Simulation summary

RaTe3 (space group P-421m)
functional: PBEsol's bands and phonons, by Fröhlich's formula
Fröhlich polaron coupling constant (electron or hole, whichever is larger): 1.5